Simulation summary

Within r²SCAN, the point defect Co_C in 3C-SiC (charge +2, 1 unpaired electron, Co relaxed off the site, like an interstitial beside a vacancy) (remark: rough, as a distortion around the defect is nearly unstable) is found to have an on-site force constant of Co along the softest direction of 8.5 eV/Å², a Co self-force constant in the principal direction of intermediate stiffness of 19.6 eV/Å² and an on-site spring constant k_max of cobalt in the direction of greatest stiffness of 22.7 eV/Å².